Computed values

With r²SCAN+rVV10//rev-vdW-DF2, we obtain for the reaction SiH2I2* → SiHI2* + H* on Si-terminated CoSi2(111) precovered with 5.4 Co per nm² (1.12 nm² cell) (remark: the same calculation in rev-vdW-DF2 missed its lab check on clean surfaces' barriers; may include the slab's own magnetism; no saddle was found on the path) a peak energy of the proposed pathway relative to the adsorbed products at infinite separation of 0.85 eV and a maximum energy along the proposed reaction path, relative to the gas-phase reactant of -2.83 eV. With RPBE//rev-vdW-DF2, we obtain for the decomposition of surface-bound O2 to 2 surface-bound oxygen atoms on Rh(111) already carrying 6.0 P per nm² (surface cell area 1.01 nm²) (remark: no saddle, as the path falls straight to the products; a reactant or product has no intact minimum) a peak energy of the proposed pathway relative to the adsorbed products at infinite separation of 3.82 eV and a maximum energy along the proposed reaction path, relative to the gas-phase reactant of -0.65 eV.